First-principles data

HfNi6Ta (space group P-6m2, no. 187)
functional: r2SCAN meta-GGA
root-mean-square Fermi velocity: 3.47 10⁵ m/s
plasma frequency along a: 2.58 eV
plasma frequency along b: 2.58 eV
plasma frequency along c: 4.05 eV

CaSi3Sr4 (space group I4/mcm, no. 140)
functional: r2SCAN meta-GGA
root-mean-square Fermi velocity: 1.82 10⁵ m/s
plasma frequency along a: 0.50 eV
plasma frequency along b: 0.50 eV
plasma frequency along c: 0.43 eV

rock-salt TaC (space group Fm-3m)
functional: r2SCAN meta-GGA
root-mean-square Fermi velocity: 10.10 10⁵ m/s

HfTi4N4 (space group I4/m)
functional: r2SCAN meta-GGA
root-mean-square Fermi velocity: 3.89 10⁵ m/s
plasma frequency along a: 3.84 eV
plasma frequency along b: 3.84 eV
plasma frequency along c: 4.48 eV

Zr3GaC (space group Cmcm)
functional: r2SCAN meta-GGA
root-mean-square Fermi velocity: 3.90 10⁵ m/s
plasma frequency along a: 5.39 eV
plasma frequency along b: 2.49 eV
plasma frequency along c: 2.64 eV

AuBe2 (space group Fd-3m, no. 227)
functional: r2SCAN meta-GGA
root-mean-square Fermi velocity: 11.58 10⁵ m/s

KPb4Pt (space group Immm, no. 71)
functional: r2SCAN meta-GGA
root-mean-square Fermi velocity: 5.31 10⁵ m/s
plasma frequency along a: 4.23 eV
plasma frequency along b: 1.01 eV
plasma frequency along c: 0.50 eV

GaLu2Pd3 (space group P-3m1, no. 164)
functional: r2SCAN meta-GGA
root-mean-square Fermi velocity: 5.99 10⁵ m/s
plasma frequency along a: 4.91 eV
plasma frequency along b: 4.91 eV
plasma frequency along c: 5.53 eV